Computed values

LiCo$_{2}$IO$_{6}$ (R3, No. 146)
functional: SevenNet-0 (machine-learned potential)
remark: doubtful: it relaxed to a cell whose proportions differ from the given one's by over 8%
elastic stiffness constant C$_{44}$: 13.83 GPa
ν$_{H}$: 0.359
isotropic aggregate V$_{P}$: 4.570 km s⁻¹
transverse elastic wave velocity in the polycrystal: 2.143 km s⁻¹
elastic Debye temperature θ$_{D}$: 322.6 K

Y2AgSn (P4/mmm)
functional: GAM
remark: doubtful: it relaxed to a cell whose proportions differ from the given one's by over 8%
formation energy per atom: -0.38 eV/atom